2H-MoS2 (P63/mmc), defect pair of C replacing S and C replacing S, 2H polytype, at the measured lattice, charge 0, D3h symmetry, atom: the other of the defect's two C, with 1 C and 3 Mo as neighbours by r2SCAN meta-GGA → single-atom (Einstein) wavenumber (stiffest axis, with all other atoms held) 647 cm-1, single-atom (Einstein) wavenumber (middle axis, with all other atoms held) 644 cm-1, single-atom (Einstein) wavenumber (softest axis, with all other atoms held) 600 cm-1
ferroelectric orthorhombic HfO2, C replacing O, charge -2, at a 4-fold site of O, C1 symmetry, atom: the defect's C, with 4 Hf as neighbours by r2SCAN meta-GGA → single-atom (Einstein) wavenumber (stiffest axis, with all other atoms held) 819 cm-1, single-atom (Einstein) wavenumber (middle axis, with all other atoms held) 713 cm-1, single-atom (Einstein) wavenumber (softest axis, with all other atoms held) 671 cm-1
HfZrO4 (Pc), Si on Hf's site next to a vacancy of O, polar orthorhombic phase, Hf and Zr in alternate (001) planes, charge 0, at a 3-fold site of O, C1 symmetry, atom: the defect's Si, with 3 O and 1 Hf as neighbours by HSE06 at r2SCAN's lattice (remark: the structure may be metastable in r2SCAN) → single-atom (Einstein) wavenumber (stiffest axis, with all other atoms held) 516 cm-1
HfSiO4 (I41/amd), Ti on Hf's site next to interstitial H, charge 0, C1 symmetry, atom: the defect's H, with 1 O as neighbours by r2SCAN meta-GGA → single-atom (Einstein) wavenumber (stiffest axis, with all other atoms held) 3302 cm-1, single-atom (Einstein) wavenumber (middle axis, with all other atoms held) 1068 cm-1, single-atom (Einstein) wavenumber (softest axis, with all other atoms held) 715 cm-1
m-ZrO2, defect pair of C replacing O and C replacing O, charge +1, at a 3-fold site of O, C1 symmetry, atom: the other of the defect's two C, with 1 C and 3 Zr as neighbours by r2SCAN meta-GGA → single-atom (Einstein) wavenumber (stiffest axis, with all other atoms held) 1203 cm-1, single-atom (Einstein) wavenumber (middle axis, with all other atoms held) 439 cm-1, single-atom (Einstein) wavenumber (softest axis, with all other atoms held) 403 cm-1
4H-SiC, defect pair of a vacancy on the Si sublattice and F replacing C, 4H polytype, charge -2, C1 but nearly Cs symmetry, atom: the defect's F, with 1 Si as neighbours by PBEsol at r2SCAN's lattice → single-atom (Einstein) wavenumber (stiffest axis, with all other atoms held) 578 cm-1
zinc-blende GaAs (F-43m), Mg on Ga's site next to O on As's site, charge 0, Cs symmetry, atom: the defect's O, with 2 Ga and 1 Mg as neighbours by r2SCAN meta-GGA → single-atom (Einstein) wavenumber (stiffest axis, with all other atoms held) 437 cm-1, single-atom (Einstein) wavenumber (middle axis, with all other atoms held) 434 cm-1, single-atom (Einstein) wavenumber (softest axis, with all other atoms held) 249 cm-1
AlN, defect pair of the N self-interstitial and Ge replacing Al, charge -2, Cs symmetry, atom: the defect's N, with 1 Ge, 4 Al and 3 N as neighbours by r2SCAN meta-GGA → single-atom (Einstein) wavenumber (stiffest axis, with all other atoms held) 853 cm-1, single-atom (Einstein) wavenumber (middle axis, with all other atoms held) 599 cm-1, single-atom (Einstein) wavenumber (softest axis, with all other atoms held) 509 cm-1